crystal, symmetry, case, functional, result
ZnAuRh2Ba4, "P-6m2, #187", "(11-20) slab, 6.8 Å thick", hybrid DFT (HSE06), calculated VBM–CBM gap 0.00 eV
TaSn2, Fddd, "(010) surface, 4.9 Å film", DFT (r2SCAN), electronic density of states near the Fermi level (within about 0.2 eV) 0.701 states/eV per atom
GaIr2Ta, -, "(100)-oriented slab, t_film ≈ 8 Å, surface ∥ parent {110}_tet, Cd replacing the outermost Ga", DFT (r2SCAN), WF 4.78 eV
Sc2Ni2Zn, Immm, "(010) surface, 10.2 Å film", DFT (r2SCAN), WF 3.83 eV